* tetragonal yttrium nickel zinc carbide (Y₂NiZnC) (space group P4/mmm, No. 123): DFT (r2SCAN) electric field gradient V_zz at Y -15.5 ×10²¹ V/m², yttrium electric field gradient (EFG) asymmetry parameter 0.25, electric field gradient V_zz at Ni -5.19 ×10²¹ V/m², nickel electric field gradient (EFG) asymmetry parameter 0.00, magnitude of C_Q(Ni) 20.3 MHz, frequency of the uppermost Ni NQR line 10.2 MHz